hexagonal gallium mononitride, N(i)–Mn(Ga) pair, charge -1, spin 2, about Cs symmetry, nucleus: Mn with 5 N at 1.92 to 2.12 Å, part of the defect and with the most spin
functional: PBEsol on HSE06 geometries
atomic spin population (Voronoi partitioning): 3.606 electrons

interstitial hydrogen near the interfaces of a Hf0.5Zr0.5O2/SiO2 bilayer dielectric on Si(001), interface 2 (first one between SiO2 and Hf0.5Zr0.5O2), 0.7 Å into a-SiO2, bonded to 1 O (charge +1) or 1 Hf (charge -1)
functional: TASK
remark: one site in one model; the H stays a proton, with its electrons on the stack's own atoms; its depth differs with its charge; the same calculation in HSE06 missed its lab check
effective correlation energy U_eff at charge state 0: -4.71 eV

α-cristobalite SiO2(101) surface with 4.9 single silanol groups per nm², band of the bend of OH bonded to Hf (the lower in wavenumber of 2 such; one mode per cell) at the reacting site after the step O-Hf(C5H5)(OH)2* + H2O → O-Hf(OH)3* + CpH (earlier: HfCp(NMe2)3 binds at O-H and loses NMe2 as HNMe2, then H2O replaces the grafted group's NMe2 with OH, releasing HNMe2 (twice)), 1.6 nm² per periodic cell
functional: r²SCAN+rVV10
remark: not checked against measurements; the product may have lower forms
infrared band strength per cell for out-of-plane polarisation: 11 km/mol

β-gallium sesquioxide, Re(Ga) center, at the Ga site with 6 O neighbors (average distance 2.00 Å), spin moment 1 μB in the +3 charge state and 2 μB in the +2 charge state
functional: HISS
remark: the host also self-traps holes; such values missed their lab check
vertical PL energy, valence band hole captured by the defect at q = +2: 0.33 eV
vertical excitation energy from the VBM to the defect level, initial charge state +3: 2.56 eV

hydroxylated monoclinic ZrO2(-111), with 2.3 terminal OH, 2.3 bridging OH and 2.3 H2O per nm², reaction O-H* + Zr(NMe2)4 → O-Zr(NMe2)3* + HNMe2 (first ligand exchange), 1.33 nm² cell
functional: ωB97M-V//r²SCAN+rVV10
remark: r2SCAN+rVV10 missed its lab check on barriers; a barrierless path may exist; a lower path may exist; other bonds change too
activation energy from the adsorbed state: 0.03 eV
TS energy vs. separated reactants: -1.67 eV
Eb,rev referenced to the adsorbed products: 0.38 eV

monoclinic indium gallium zinc oxide (No. 10), Va(Zn)–Al(Zn) pair, ordered-cation model, N↑ − N↓ equivalent to 1 μB at q = 0 and 0 μB at q = -1
functional: DD-r²SCAN
remark: one charge is never the lowest (negative U); the carrier changes its orbital on the way; from an extrapolated curve; such barriers missed their lab check, and real ones can be far lower
Eb,p (classical, CC diagram, q = -1 before capture): 0.02 eV

Cl at the (11-23)[1-100] symmetric tilt grain boundary in hcp Ru, substituting for Ru, 1.21 solute atoms per nm²
functional: LAK + Landauer transport
remark: the same calculation in r2SCAN missed its lab check on pure metals' clean boundaries; may not be converged
added area-specific resistance vs. the undoped boundary: 0.031 fΩ m²
specific resistance (resistance × area): 0.687 fΩ m²
1 − T̄ (T̄ = mean electron transmission probability): 54.6 %
Landauer conductance per unit area: 0.7943 ×10¹⁵ S/m²

Ge(111), with one H on each top Ge atom, etch step (*Ge)3GeI + I2(g) → (*Ge)2GeI2 + *GeI (I2 breaking the Ge-Ge back bond), 1.25 nm² cell
functional: rev-vdW-DF2//r²SCAN+rVV10
remark: not checked against measurements
pre-reaction adsorption energy, negative for a bound state: -0.44 eV

HfO2 (P21/c), cleavage on the (101) plane, baddeleyite structure, axes a < b < c, β = 100°, cut between atomic planes 1.10 Å apart, with O outermost on both sides
functional: r2SCAN
traction at a rigid opening displacement of 0.15 Å: 22.9 GPa
traction at a rigid opening displacement of 0.3 Å: 34.2 GPa
traction at a rigid opening displacement of 0.45 Å: 38.2 GPa
traction at a rigid opening displacement of 0.51 Å: 38.4 GPa
traction at a rigid opening displacement of 0.6 Å: 37.9 GPa
traction at a rigid opening displacement of 0.8 Å: 34.2 GPa

bond scission of adsorbed NHN that gives N2* and H* on rhodium (100)
functional: rev-vdW-DF2
d(N–H) at the transition state for the bond being cleaved: 1.43 angstrom
absolute value of the transition-state imaginary frequency, frozen slab: 1122 cm-1
net charge on the adsorbate at the saddle point (Bader partitioning): -0.61 e
ZPE(TS) − ZPE(reactant state): -0.17 eV

c-elemental silicon, Cr(i)–Ga(Si) pair, charge +1, spin 2, about Cs symmetry, nucleus: Si with 3 Si at 2.35 to 2.38 Å, 1 Ga at 2.53 Å and 1 Cr at 2.66 Å, 2.66 Å from the atom with the most spin, mean of 2 alike
functional: DD-PBE0 on HSE06 geometries
atomic spin population (Voronoi partitioning): 0.015 electrons

reaction Ni(CH2CHCH2)(Cp)* → Ni(CH2CHCH2)* + (Cp)* on Al-terminated NiAl(100)
functional: r²SCAN+rVV10//rev-vdW-DF2
remark: this method puts whole depositions too far uphill
ΔrE for separately adsorbed species: -1.31 eV

amorphous Ga-Zn-O with Ga:Zn = 5:1, Zn atom (bonded to 4 O at 1.94 to 2.00 Å), pristine structure from quench run 7
functional: HSE06 on r²SCAN geometries
remark: such values missed their lab check; a learned potential made the glass
nuclear quadrupole coupling constant C_Q of ⁶⁷Zn: 15.8 MHz

Ge on Si's site near the interface of SiO2 on Si0.75Ge0.25(001) strained to Si, 5.5 Å deep in the a-SiO2 layer measured from interface 2, bonded to 4 O
functional: HSE06
remark: one site in one model
total spin moment in charge state 0: 0.00 μ_B
Ge–O bond length, the shortest bond of the Ge atom, in charge state 0: 1.719 angstrom
IAO charge of the Ge atom, charge state 0: 1.74 e

Hf monomer on monolayer MoTe2
functional: r²SCAN+rVV10
remark: this method missed its lab check on metal adatoms; the adatom is metastable, as it's lower once it enters or rearranges the surface
adsorption energy relative to the free atom (negative = bound): -2.144 eV

additional O atom in a-Mo36Si18N46, in one cell, at the most stable site, with nearby atoms Si 1.65, Mo 2.03, Mo 2.08 Å away, without zero-point energy
functional: r2SCAN
remark: not checked against measurements; a learned potential made the glass
solution energy E_sol at the lowest-energy site (per atom, referenced to triplet O2 gas): -3.41 eV

gaseous Cu(allyl), name: (allyl)copper
functional: PBE0-D3(BJ)//ωB97X-D3(BJ)
remark: not checked against measurements
electron affinity (adiabatic): 0.68 eV
anion vertical detachment energy: 0.71 eV

wurtzite aluminium nitride (No. 186), Ge(Al)–Ca(Al) pair, q = 0
functional: r2SCAN
Bader effective charge of an individual Al atom at a distance of 3.5 Å from the defect center: 2.41 e
Bader effective charge of an individual N atom at a distance of 3.6 Å from the defect center: -2.32 e
average Bader charge of 4 Al atoms 4.1 Å from the defect center: 2.41 e
Bader effective charge of an individual Al atom at a distance of 4.2 Å from the defect center: 2.41 e
average Bader charge of 2 Al atoms 4.7 Å from the defect center: 2.41 e

wurtzite ZnO (P63mc), Mg on Zn's site next to Si on Zn's site, charge +2, Cs symmetry, atom: the defect's Mg, with 4 O as neighbours
functional: r2SCAN
remark: further local modes may be missing
Einstein wavenumber ν̃_E in the stiffest direction with the remaining atoms held fixed: 414 cm-1
ν̃_E (intermediate-stiffness axis, all other atoms fixed): 399 cm-1
ν̃_E (softest axis, all other atoms fixed): 343 cm-1

gas-phase dissociative attachment (e + Cr(C6H6)(CO)3 → C6H6 + Cr(CO)3⁻)
functional: PBE0-D3(BJ)//ωB97X-D3(BJ)
remark: not checked against measurements; the double hybrid and the other functionals disagree; a ground state's spin is unsure
reaction threshold energy from thermochemistry at 0 K: 1.28 eV

bare alpha-Al2O3 (0001), N atom (bonded to 2 C and Ta, and to Al of the surface; one of 2 alike) of intact adsorbed Ta(NtBu)(NEt2)3, coverage 0.73 × 10¹⁴ cm⁻²
functional: HSE06 ΔSCF on r²SCAN+rVV10 geometries
remark: its lab check passed, but had no case like this; partly dissociated, with a bond stretched by over 18%
N 1s binding energy (referenced to the vacuum level of the adsorbate-free surface, calibrated to one measured line): 403.17 eV

bixbyite yttrium sesquioxide, Hf(Y)–Al(Y) pair, most stable geometry for each charge state
functional: HSE06
remark: not checked against measurements
P_min (q = -1, EF at VBM), lowest principal value of the elastic dipole tensor Pij (P > 0 for expansion): -8.2 eV
intermediate principal component of the defect elastic dipole in charge state -1, Fermi energy at the valence-band maximum, positive for a defect that expands the host: 2.4 eV
maximum principal elastic dipole, charge -1, EF − E_VBM = 0 (positive for expansion): 4.2 eV

amorphous Si4O5N2 network, reaction Si-N + HBr → Si-Br + H-N of one molecule with one Si-N bond, single 1.62 Å bond picked for low TS energy, attacked Si 4-fold coordinated by N, leaving N 2-fold coordinated by Si, bond angle at that N 142°
functional: rev-vdW-DF2 on r²SCAN+rVV10 geometries
remark: the same calculation in r2SCAN+rVV10 missed its lab check on reaction energies; a learned potential made the glass; the attacked bond doesn't fully break
E(product) − E(empty glass) − E(free molecule): -0.68 eV

α-Ga2O3 (R-3c) with Cl on 2.08% of the O sites (1.3×10²¹ cm⁻³), periodic array of neutral dopants, at the undoped r2SCAN lattice, no spin-orbit coupling
functional: TASK on r²SCAN geometries
remark: not checked against measurements
electron–dopant scattering potential (rms matrix element × cell volume) for states 0.70 Å⁻¹ apart and 1.31 eV from the band edge: 2 eV Å³

2H-MoSe2 (P63/mmc) with Mn on 4.17% of the Mo sites (6.7×10²⁰ cm⁻³), bulk layered crystal, periodic array of neutral dopants, at the undoped r2SCAN+rVV10 lattice, site symmetry mm2, no spin-orbit coupling
functional: TASK on r²SCAN+rVV10 geometries
remark: not checked against measurements; another form is close in energy, and other methods may prefer it; the valence band edge is ill-defined
theoretical lowest majority-spin in-gap impurity band centre, E − E_VBM: 0.21 eV
theoretical bottom of the lowest majority-spin dopant-induced band in the gap, with respect to the VBM: 0.14 eV
theoretical E_top − E_VBM of the lowest majority-spin in-gap impurity band: 0.24 eV
occupied fraction of the lowest majority-spin defect band in the energy gap: 100 %
percentage of the lowest majority-spin impurity band in the gap residing on Mn: 8 %
manganese-neighbour weight of the lowest majority-spin impurity band in the gap: 13 %